Simulation summary

crystal & space group & case & functional & remark & A$_{iso}$(⁶⁹Ga) [MHz] & axial hyperfine coupling constant b of ⁶⁹Ga (with A∥ = a + 2b) [MHz] \\
\hline
wurtzite gallium nitride & No. 186 & Ga-site vacancy (V$_{\mathrm{Ga}}$), charge -1, spin 1, about Cs symmetry, nucleus: Ga with 4 N at 1.87 to 2.01 Å, 4.68 Å from the atom with the most spin & DD-PBE0 on HSE06 geometries & the isotropic part lacks core polarization & -6.81 & 0.57 \\
InGaZnO4 & P2/m & Os on Ga's site, Ga and Zn ordered in rows, charge +2, spin 1/2, about Cs symmetry, nucleus: Ga with 4 O at 1.87 to 1.93 Å, 3.19 Å from the atom with the most spin & r²SCAN on HSE06 geometries & the isotropic part lacks core polarization; in a test radical the isotropic part was over 25% off the all-electron value & -19.9 & 0.30 \\
monoclinic gallium(III) oxide & - & substitutional Fe impurity at the Ga site (Fe$_{\mathrm{Ga}}$), charge 0, spin 5/2, on the Ga site with 6 O at a mean 2.00 Å, about Cs symmetry, nucleus: Ga with 4 O at 1.83 to 1.86 Å, 3.34 Å from the atom with the most spin, mean of 2 alike & HSE06 & the isotropic part lacks core polarization & 3.96 & 0.72 \\